DFT results

r2SCAN+rVV10 run on KMgInP2 in C2/m finished: formation energy = -0.6 eV/atom
r2SCAN+rVV10 run on K3U3GeS8 in R-3m finished: formation energy = -1.6 eV/atom